Calculated properties

Au2MgBa (Pnma) by r2SCAN => plasma frequency 3.29 eV, Fermi-surface rms average of vF 4.73 ×10⁵ m/s, product of resistivity and mean free path 24.1 ×10⁻¹⁶ Ω m², ωp,min 3.12 eV, largest principal plasma frequency 3.49 eV, resistivity–mean free path product along the best axis 21.6 ×10⁻¹⁶ Ω m²
PdRh2Cr (R-3m) by r2SCAN => plasma frequency 5.83 eV, Fermi-surface rms average of vF 4.55 ×10⁵ m/s, product of resistivity and mean free path 7.27 ×10⁻¹⁶ Ω m², ωp,min 2.81 eV, largest principal plasma frequency 6.85 eV, resistivity–mean free path product along the best axis 5.43 ×10⁻¹⁶ Ω m²
Zn6Au5Pt (Immm) by r2SCAN => plasma frequency 8.22 eV, Fermi-surface rms average of vF 12.5 ×10⁵ m/s, product of resistivity and mean free path 9.38 ×10⁻¹⁶ Ω m², ωp,min 7.79 eV, largest principal plasma frequency 8.50 eV, resistivity–mean free path product along the best axis 8.65 ×10⁻¹⁶ Ω m²
V3Rh2Ir3 (Immm) by r2SCAN => plasma frequency 4.74 eV, Fermi-surface rms average of vF 3.90 ×10⁵ m/s, product of resistivity and mean free path 9.72 ×10⁻¹⁶ Ω m², ωp,min 4.13 eV, largest principal plasma frequency 5.24 eV, resistivity–mean free path product along the best axis 8.10 ×10⁻¹⁶ Ω m²
SnCu2Ba2 (C2/c) by r2SCAN => plasma frequency 0.80 eV, Fermi-surface rms average of vF 2.87 ×10⁵ m/s, product of resistivity and mean free path 240 ×10⁻¹⁶ Ω m², ωp,min 0.55 eV, largest principal plasma frequency 1.04 eV, resistivity–mean free path product along the best axis 154 ×10⁻¹⁶ Ω m²
Zn5AuTi6 (Cmmm) by r2SCAN => plasma frequency 3.87 eV, Fermi-surface rms average of vF 4.22 ×10⁵ m/s, product of resistivity and mean free path 14.6 ×10⁻¹⁶ Ω m², ωp,min 2.67 eV, largest principal plasma frequency 4.82 eV, resistivity–mean free path product along the best axis 9.32 ×10⁻¹⁶ Ω m²
AlZn3Ca (I4mm) by r2SCAN => plasma frequency 6.67 eV, Fermi-surface rms average of vF 9.13 ×10⁵ m/s, product of resistivity and mean free path 10.5 ×10⁻¹⁶ Ω m², ωp,min 6.51 eV, largest principal plasma frequency 6.98 eV, resistivity–mean free path product along the best axis 10.4 ×10⁻¹⁶ Ω m²
Sn2Y3La2 (C2/m) by r2SCAN => plasma frequency 1.27 eV, Fermi-surface rms average of vF 2.00 ×10⁵ m/s, product of resistivity and mean free path 66.6 ×10⁻¹⁶ Ω m², ωp,min 0.37 eV, largest principal plasma frequency 1.85 eV, resistivity–mean free path product along the best axis 33.2 ×10⁻¹⁶ Ω m²
Ga2Ca3 (C2/c) by r2SCAN => plasma frequency 2.69 eV, Fermi-surface rms average of vF 3.58 ×10⁵ m/s, product of resistivity and mean free path 26.6 ×10⁻¹⁶ Ω m², ωp,min 2.48 eV, largest principal plasma frequency 2.94 eV, resistivity–mean free path product along the best axis 24.4 ×10⁻¹⁶ Ω m²
Pd2CeP2 (I4/mmm) by r2SCAN => plasma frequency 3.85 eV, Fermi-surface rms average of vF 5.42 ×10⁵ m/s, product of resistivity and mean free path 18.6 ×10⁻¹⁶ Ω m², ωp,min 3.70 eV, largest principal plasma frequency 4.12 eV, resistivity–mean free path product along the best axis 18.3 ×10⁻¹⁶ Ω m²
Cu5Ni6Sb (P2/m) by r2SCAN => plasma frequency 4.32 eV, Fermi-surface rms average of vF 3.99 ×10⁵ m/s, product of resistivity and mean free path 11.7 ×10⁻¹⁶ Ω m², ωp,min 3.69 eV, largest principal plasma frequency 5.13 eV, resistivity–mean free path product along the best axis 8.82 ×10⁻¹⁶ Ω m²
GaAu11Sr (C2/m) by r2SCAN => plasma frequency 4.88 eV, Fermi-surface rms average of vF 8.44 ×10⁵ m/s, product of resistivity and mean free path 18.2 ×10⁻¹⁶ Ω m², ωp,min 4.37 eV, largest principal plasma frequency 5.41 eV, resistivity–mean free path product along the best axis 15.0 ×10⁻¹⁶ Ω m²